DFT results

Compound	System	Theory	Remark	Alloy formation energy referenced to the corresponding CdMnCl4 and CdMnBr4 sheets [meV per atom]
MnCdBr2Cl2	2D form	WC	doubtful: it includes the strain energy of another functional's geometry	1.403